Computed values

With EAM (force field), we obtain for tetragonal Fe$_2$Co$_3$Pt$_3$ (P-4m2) an arithmetic mean of the Voigt and Reuss shear moduli of 54.31 GPa, a Young's modulus E in the Hill approximation of 149.6 GPa, a single-crystal elastic constant C11 of 242.4 GPa, a single-crystal elastic constant C12 of 185.0 GPa, a single-crystal elastic constant C13 of 184.9 GPa and a single-crystal elastic constant C33 of 229.4 GPa.